First-principles data

formula & symmetry & case & functional & remark & result & expt. \\
\hline
In3Ga4P3Sb4 & R3m & +2.25% uniaxial strain along [0001] & DFT-r2SCAN & - & lattice parameter along the a axis 4.241 Å; c 75.40 Å; ρ 5.103 g/cm3; mean NN distance 2.577 Å; shortest P–neighbor distance in the first coordination shell 2.392 Å; maximum distance from P to its first-shell neighbors 2.596 Å & - \\
tetrataenite (NiFe) & - & -1.2% uniaxial strain along [001] & DFT-PBEsol & - & lattice parameter along the a axis 2.484 Å; c 3.482 Å; ρ 8.850 g/cm3; mean NN distance 2.473 Å; shortest Ni–neighbor distance in the first coordination shell 2.473 Å; maximum distance from Ni to its first-shell neighbors 2.484 Å & unstrained NiFe (tetrataenite, P4/mmm): a = 2.533, c = 3.582 Å (X-ray diffraction), density 8.28 g/cm³ \\
InGaSe3 & P63/mmc & - & MACE-MPA-0 (machine-learned potential) & - & modulus of rigidity (Hill average) 10.19 GPa; polycrystalline Young's modulus (Hill) 28.76 GPa; single-crystal elastic constant C11 70.53 GPa; single-crystal elastic constant C12 65.67 GPa; single-crystal elastic constant C13 30.79 GPa; single-crystal elastic constant C33 90.36 GPa & - \\
hexagonal Hf$_{4}$N$_{2}$AsS & P-6m2, #187 & on the lattice of Hf4C2AsS & DFT-PBEsol & - & DOS near E$_{F}$ (about ±0.2 eV) 0.375 states/eV per atom & - \\
hexagonal barium zirconium arsenide (BaZrAs$_{2}$) & P6$_{3}$/mmc, #194 & - & SevenNet-l3i5 (machine-learned potential) & - & incompressibility 67 GPa & - \\
tetragonal Ge$_{2}$Si & I4/mmm, #139 & - & DFT-PBEsol & - & DOS near E$_{F}$ (about ±0.2 eV) 0.440 states/eV per atom; ⟨v$_{F}$⟩ 11.92 10⁵ m/s; single-crystal elastic constant C11 67.24 GPa; single-crystal elastic constant C12 69.55 GPa; single-crystal elastic constant C13 63.03 GPa; single-crystal elastic constant C33 80.50 GPa & - \\
monoclinic manganese tin sulfide (MnSnS$_{4}$) & P2/m, #10 & spins ferromagnetic & DFT (LDA) & - & magnetization M 0.49 μB/atom & - \\
orthorhombic barium chromium oxide (BaCrO$_{4}$) & Pnma, #62 & - & DFT-PBEsol & - & strong-absorption edge at α = 10 × 10⁴ cm⁻¹ 2.922 eV; reflectance R at λ = 589 nm 18.26 %; RI at 589 nm 2.493; k (589 nm) 0.000; RI at 193 nm 2.195 & refractive index 1.96 (hashemite, at 589 nm, orthorhombic) \\
Co2Ga2Sn & P-3m1 & - & DFT-HSE06 & without LO-TO splitting & highest phonon wavenumber at q = 0 (without LO–TO splitting) 268 cm-1 & - \\
hexagonal Gd-Pd-Sn compound GdPdSn & P-62m, #189 & - & LDA+U & - & DOS near E$_{F}$ (about ±0.2 eV) 0.331 states/eV per atom; spin polarization near the Fermi level 3.34 %; maximum atom-resolved spin moment 6.927 μ_B & - \\
LiMoPO & Pmma & +2.4% biaxial strain in the (100) plane, other dimensions held & DFT-HSE06 & - & computed band-gap energy 0.00 eV & - \\
Ag2InBS4 & I-4 & - & optPBE-vdW & - & formation energy from the elements -0.43 eV per atom & - \\
rhombohedral hafnium tantalum vanadium oxide (HfTaV$_{2}$O$_{6}$) & R3, #146 & at 10 GPa & DFT-r2SCAN & - & ΔV/V -4.657 % & - \\
double perovskite WCa$_{3}$O$_{6}$ & - & -1.2% uniaxial strain along [100] & DFT-PBEsol & - & strong-absorption edge at α = 10 × 10⁴ cm⁻¹ 3.633 eV; reflectance R at λ = 589 nm 16.45 %; RI at 589 nm 2.364; k (589 nm) 0.000; RI at 193 nm 1.933; k (193 nm) 0.343 & - \\
Ca2MgHgP4 & I-4m2 & - & DFT-r2SCAN & - & formation energy from the elements -0.62 eV per atom & - \\
Ta2Sn3Te10 & P-3m1 & +1% biaxial strain in the (0001) plane & r2SCAN+D3(BJ) & - & DOS near E$_{F}$ (about ±0.4 eV) 0.487 states/eV per atom; strain energy 1.620 meV/atom; half-trace of the in-plane stress tensor (compression negative) 0.914 GPa & - \\
monoclinic C$_{2}$H$_{4}$N$_{2}$S$_{2}$ & P2$_{1}$/c, #14 & at 3 GPa & r2SCAN+D3(BJ) & - & maximum distance from N to its first-shell neighbors 1.033 Å; ΔV/V -13.62 % & - \\
tetragonal Ir-Zn-Sn compound Ir$_{4}$Zn$_{3}$Sn & I4/mmm, #139 & - & DFT (LDA) & - & incompressibility 249 GPa & - \\
rhombohedral GaIn$_{3}$TeSe$_{3}$ & R3m, #160 & -2.4% uniaxial strain along [11-20] & PET-OMat-S+D3(BJ) (machine-learned potential) & - & strain energy 2.921 meV/atom; applied uniaxial stress (σ > 0 for tension) -1.314 GPa & - \\
rhombohedral In$_{7}$P$_{4}$Sb$_{3}$ & R3m, #160 & - & DFT-PBEsol & - & formation energy from the elements -0.09 eV per atom & - \\
tetragonal calcium iridium nickel phosphide (Ca$_{2}$IrNi$_{3}$P$_{4}$) & P-4m2, #115 & at 4 GPa & DFT-r2SCAN & - & ΔV/V -2.715 % & - \\
tetragonal YBaSe$_{2}$Cl & P4/mmm, #123 & - & DFT-r2SCAN & - & Debye temperature (elastic) 250.3 K & - \\
hexagonal vanadium selenide (VSe) & P6$_{3}$/mmc, #194 & - & WC & not the ground state & magnetization M 1.29 μB/atom & - \\
rhombohedral magnesium vanadium oxide (MgV$_{2}$O$_{4}$) & R3m, #160 & - & DFT-r2SCAN & not the ground state & magnetization M 0.57 μB/atom & - \\